Computed values

DFT-r2SCAN predicts that Ru<sub>3</sub>ZrSc<sub>2</sub> in P-3m1, No. 164 has a N_3d(E<sub>F</sub>) of Sc in states/(eV·Sc atom) of 0.38, a N_4d(E<sub>F</sub>) of Zr in states/(eV·Zr atom) of 0.45 and a N_4d(E<sub>F</sub>) of Ru in states/(eV·Ru atom) of 0.38.
r²SCAN+rVV10 predicts that C<sub>8</sub>H<sub>16</sub>N<sub>6</sub>S<sub>2</sub> in C2/c, No. 15 has a calculated E<sub>g</sub> (direct) of 1.91 eV.
r²SCAN+U predicts that RaNpO3 in Imma has a minimum neptunium–oxygen bond distance d<sub>min</sub> of 2.25 angstrom and a minimum radium–oxygen bond distance d<sub>min</sub> of 2.82 angstrom.
DFT-r2SCAN gives Sn<sub>3</sub>In<sub>3</sub>La<sub>2</sub> in Pmmm, No. 47 an unscreened plasma energy of the conduction electrons of 5.91 eV, a first (lowest) plasmon energy of 12.67 eV, a negative of the ratio of the real to the imaginary part of the permittivity at 633 nm of 0.80, a total solar absorptance of an opaque surface of 26 %, a visible light transmission (VLT) through a 10 nm film of 23 % and a hyperbolic spectral bandwidth Δ(ħω) of 0.00 eV.
DFT-r2SCAN predicts that Al<sub>7</sub>Co<sub>5</sub>Sc<sub>6</sub> in P6<sub>3</sub>/mcm, No. 193 has an EFG tensor eigenvalue V<sub>zz</sub> for Sc of 1.39 ×10²¹ V/m², an asymmetry parameter η of the Sc EFG tensor of 0.39, a Sc NQCC (absolute value) of 7.42 MHz and a highest pure quadrupole resonance frequency of scandium of 1.56 MHz.
DFT-r2SCAN gives WFe2Ir in P4/mmm an unscreened plasma energy of the conduction electrons of 5.39 eV, a lowest of the three principal unscreened plasma energies of 5.19 eV, a first (lowest) plasmon energy of 15.78 eV, a negative of the ratio of the real to the imaginary part of the permittivity at 633 nm of 0.00, a total solar absorptance of an opaque surface of 35 % and a visible light transmission (VLT) through a 10 nm film of 12 %.
r²SCAN+rVV10 predicts that Y5SiSe5 in C2/m has a ρ × λ (worst axis) of 48.0 ×10⁻¹⁶ Ω m².
DFT-r2SCAN predicts that AgHfGe in I4/mmm, No. 139 has a real dielectric function ε<sub>1</sub>(633 nm) of 3.7 and an ε″(633 nm) of 20.
DFT-r2SCAN predicts that Ru<sub>2</sub>WV<sub>5</sub> in I4/mmm, No. 139 has an EFG tensor eigenvalue V<sub>zz</sub> for W of 14.9 ×10²¹ V/m², an asymmetry parameter η of the W EFG tensor of 0.00, an EFG tensor eigenvalue V<sub>zz</sub> for Ru of -4.03 ×10²¹ V/m², an asymmetry parameter η of the Ru EFG tensor of 0.00, a Ru NQCC (absolute value) of 44.8 MHz and a highest pure quadrupole resonance frequency of ruthenium of 13.5 MHz.
r²SCAN+rVV10 shifted to the HSE06 gap predicts that MnSmCsSe<sub>3</sub> in Cmcm, No. 63 has a n<sub>a</sub>(589 nm) of 2.47, a refractive index along the b axis at 589 nm of 2.26 and an index of refraction for c-polarized light (589 nm) of 2.52.
DFT-r2SCAN predicts that ZnPt<sub>3</sub>Ca<sub>2</sub> in R-3m, No. 166 has a stiffness matrix element C<sub>11</sub> of 220 GPa, a stiffness matrix element C<sub>12</sub> of 80.6 GPa, a stiffness matrix element C<sub>13</sub> of 78.3 GPa, a stiffness matrix element C<sub>33</sub> of 201 GPa, a stiffness matrix element C<sub>44</sub> of 37.2 GPa and a stiffness matrix element C<sub>14</sub> of 8.4 GPa.
r²SCAN+U gives Ni<sub>3</sub>Mg<sub>2</sub>O<sub>8</sub> in C2/m, No. 12 an electron effective mass along [010] of 1.2 m_e, an electron m* at 3° relative to the a axis of 1.5 m_e and an electron effective mass at 3° from the normal to the ab plane of 6.5 m_e.
DFT-r2SCAN predicts that YMnGa2 in Cmcm has a ΔH<sub>f</sub> of -0.55 eV/atom.
DFT-r2SCAN gives Sc4MgAu5 in P4/mmm a stiffness matrix element C<sub>11</sub> of 141 GPa, a stiffness matrix element C<sub>12</sub> of 89.9 GPa, a stiffness matrix element C<sub>13</sub> of 89.1 GPa, a stiffness matrix element C<sub>33</sub> of 144 GPa, a stiffness matrix element C<sub>44</sub> of 51.9 GPa and a stiffness matrix element C<sub>66</sub> of 55.0 GPa.
r²SCAN+rVV10 predicts that C2H6MgO6 in Pbca has a valence band DOS mass of 9.8 m_e, a VB effective density of states at 300 K of 7.7e+20 cm^-3 and a valence-band separation E<sub>v1</sub> − E<sub>v2</sub> of 0.00 eV.
DFT-r2SCAN gives LiAu3Sn4 in P63mc a N_5d(E<sub>F</sub>) of Au in states/(eV·Au atom) of 0.071, a N_5s(E<sub>F</sub>) of Sn in states/(eV·Sn atom) of 0.061 and a N_5p(E<sub>F</sub>) of Sn in states/(eV·Sn atom) of 0.36.
DFT-r2SCAN gives AgPt<sub>2</sub>NiSc<sub>4</sub> in R-3m, No. 166 a position of the reflectivity dip of 460 nm and a reflectivity at the bottom of the spectral dip of 25 %.
r²SCAN+rVV10 gives ReCsH<sub>2</sub>Cl<sub>8</sub> in P-1, No. 2 a net magnetic moment μ of 0.00 μB per atom.
DFT-r2SCAN predicts that Pd2Pt2Cu in Immm has an unscreened plasma energy of the conduction electrons of 4.96 eV, a lowest of the three principal unscreened plasma energies of 3.63 eV, a negative of the ratio of the real to the imaginary part of the permittivity at 633 nm of 0.87, a total solar absorptance of an opaque surface of 25 %, a visible light transmission (VLT) through a 10 nm film of 20 % and a hyperbolic spectral bandwidth Δ(ħω) of 0.00 eV.
r²SCAN+rVV10 predicts that NpPb<sub>3</sub>Li<sub>2</sub>Se<sub>6</sub> in C2/m, No. 12 has a net magnetic moment μ of 0.00 μB per atom.
DFT-r2SCAN predicts that TiPaAlO<sub>6</sub> in P-31c, No. 163 has a V/N of 11.3 Å³ per atom.
DFT-r2SCAN predicts that Pt<sub>9</sub>Mn<sub>2</sub>As in P4/mmm, No. 123 has a magnetization of 0.65 T and a spin polarization at E<sub>F</sub> of 12 %.
DFT-r2SCAN predicts that Zn<sub>4</sub>PdY<sub>5</sub> in P4/mmm, No. 123 has an electronic density of states at the Fermi level N(E<sub>F</sub>) of 0.77 per eV per atom.
DFT-r2SCAN predicts that GaCrIr<sub>2</sub> in I4/mmm, No. 139 has a ρ × λ (worst axis) of 62.3 ×10⁻¹⁶ Ω m².
r²SCAN+rVV10 predicts that BiSr<sub>4</sub>P<sub>2</sub> in I-42d, No. 122 has a V/N of 30.9 Å³ per atom.
DFT-r2SCAN gives SnSbO4 in I41md a calculated density of 6.56 g/cm³.
r²SCAN+rVV10 predicts that S in C222<sub>1</sub>, No. 20 has a calculated E<sub>g</sub> (direct) of 2.02 eV.
DFT-r2SCAN predicts that AlY<sub>2</sub>Ca in P4/mmm, No. 123 has a V/N of 30.6 Å³ per atom.
r²SCAN+rVV10 predicts that C<sub>22</sub>H<sub>24</sub>N<sub>2</sub>O<sub>8</sub> in P-1, No. 2 has a minimum hydrogen–oxygen bond distance d<sub>min</sub> of 1.01 angstrom, a minimum carbon–hydrogen bond distance d<sub>min</sub> of 1.08 angstrom, a minimum carbon–oxygen bond distance d<sub>min</sub> of 1.22 angstrom and a minimum carbon–nitrogen bond distance d<sub>min</sub> of 1.34 angstrom.
r²SCAN+rVV10 predicts that GdRb<sub>3</sub>P<sub>2</sub>S<sub>8</sub> in P2<sub>1</sub>, No. 4 has a ΔH<sub>f</sub> of -1.26 eV/atom.
r²SCAN+rVV10 gives ZrNp<sub>3</sub>Cs<sub>3</sub>S<sub>8</sub> in R-3m, No. 166 a sulfur 3p occupation number per atom of 4.7 and a centre of gravity of the occupied S 3p states with respect to the top of the valence band of -3.43 eV.
DFT-r2SCAN gives Al<sub>2</sub>Pd<sub>8</sub>Si in C2/m, No. 12 a rigidity modulus of 42.7 GPa, a Young's modulus of 118 GPa, a Poisson's ratio of 0.38, a calculated density of 9.53 g/cm³, a bulk modulus (K) of 160 GPa and a universal elastic anisotropy (A<sub>U</sub>) of 1.5.